Computed values

compound & space group & case & theory & remark & DOS at E$_F$ [states/(eV atom)] \\
\hline
Ir & Fm-3m & free-standing 0.45 nm diameter [110] nanowire, 3 atoms per repeat & r2SCAN & the relaxation wasn't fully converged; magnetic here, unlike the bulk, perhaps spuriously; functionals differ widely on its moments; a lower magnetic state may have been missed & 1.12 \\
Al3Sc & Pm-3m & free-standing 3.03 nm thick (110) film, 21 atomic layers, both faces Al-terminated & PBEsol on rescaled r²SCAN geometries & - & 0.392 \\